First-principles data

rhombohedral Bi3 Fe1 Mn5 Sb3 in R3, elements: Fe and Mn by DFT-r2SCAN => lowest Fe–Mn antisite pair formation energy -0.05 eV